| compound | space group | functional | width of the photon-energy range with hyperbolic dispersion [eV] | interband ε2 averaged over 800–2500 nm |
|---|---|---|---|---|
| Al₆Ag₆Mg | #191 | DFT (r2SCAN) | 0.00 | 66 |
| AgPtLa | #62 | DFT (r2SCAN) | 0.00 | 37 |
| Zn₁₅Rh₂Sc₂ | #166 | DFT (r2SCAN) | 0.00 | 67 |
| In₂PtNi₂Sc₅ | #127 | DFT (r2SCAN) | 0.00 | 41 |
| AgSr₂Ge | #11 | DFT (r2SCAN) | 0.03 | 14 |
| AlZn₂La | #38 | DFT (r2SCAN) | 0.00 | 46 |
| Ga₅RuY | #123 | DFT (r2SCAN) | 0.00 | 30 |
| Ti₈ON₄ | #115 | DFT (r2SCAN) | 0.00 | 46 |
| MgY₃C₄ | #71 | DFT (r2SCAN) | 0.00 | 21 |
| GaRh₃Y₄ | #25 | DFT (r2SCAN) | 0.00 | 46 |
| Ga₂InLa₄ | #166 | DFT (r2SCAN) | 0.00 | 40 |
| Sr3Pd2Sb4 | C2/m | r2SCAN+rVV10 | 0.00 | 19 |
| La2In8Al | P4/mmm | DFT (r2SCAN) | 0.00 | 56 |
| Pd3CuZn4 | P4/mmm | DFT (r2SCAN) | 0.00 | 32 |
| Al₂AuBa | #63 | DFT (r2SCAN) | 0.00 | 26 |
| SnPdCa₂ | #38 | DFT (r2SCAN) | 0.00 | 16 |
| Ti₂LaBaO₆ | #123 | r2SCAN+U | 0.00 | 0.42 |
| Ga₄Pt₃PdBa₂ | #115 | DFT (r2SCAN) | 0.00 | 38 |
| Mo₈Nb₃Ta | #71 | DFT (r2SCAN) | 0.00 | 40 |
| Zn₃Ir₂Sc₃ | #189 | DFT (r2SCAN) | 0.00 | 48 |
| Zn₅Au₂Ba | #71 | DFT (r2SCAN) | 0.00 | 41 |
| Ga₂InAu₂ | #194 | DFT (r2SCAN) | 0.00 | 37 |
| UB₂ | #191 | DFT (r2SCAN) | 0.00 | 42 |
| BaRhPdAs2 | I-4m2 | DFT (r2SCAN) | 0.00 | 18 |
| AlZnZr₄ | #97 | DFT (r2SCAN) | 0.00 | 53 |
| Ni₂YCa | #160 | r2SCAN+rVV10 | 0.00 | 31 |
| SnPt₅Mn | #123 | DFT (r2SCAN) | 0.00 | 36 |
| Zn₃Ru₂Ca | #191 | DFT (r2SCAN) | 0.00 | 35 |
| Ni₂NbS₃ | #11 | r2SCAN+rVV10 | 0.00 | 10 |
| La2YZrP4 | P2/m | DFT (r2SCAN) | 0.00 | 2.6 |
| Al₂Rh₂Mg | #127 | DFT (r2SCAN) | 0.00 | 22 |
| AuY₄Ge₈ | #25 | DFT (r2SCAN) | 0.00 | 35 |